First-principles data

With DFT-PBE, we obtain for RuMoRbAs2 [I-4m2, #119] (+2.4% uniaxial strain along [110], other dimensions held) an average DOS within approximately ±0.2 eV of the Fermi level of 0.639 states/eV per atom, an energy relative to the unstrained structure of 3.498 meV atom⁻¹ and a longitudinal stress in uniaxial tension (+) or compression (−) of 2.178 GPa.